Calculated properties

Ca4P2Te (I-42d); r²SCAN+rVV10; shear modulus: 29.6 GPa; Young's modulus: 73.7 GPa; Poisson ratio: 0.25; density: 3.26 g/cm³; hydrostatic bulk modulus: 48.3 GPa; universal anisotropy index: 0.32
rhombohedral TlErTe2 (No. 166); r²SCAN+rVV10; shear modulus: 22.8 GPa; Young's modulus: 56.8 GPa; Poisson ratio: 0.25; density: 7.78 g/cm³; hydrostatic bulk modulus: 37.2 GPa; universal anisotropy index: 1.3; vs lab value: density 7.58 g/cm³ (α-NaFeO2 type, X-ray density)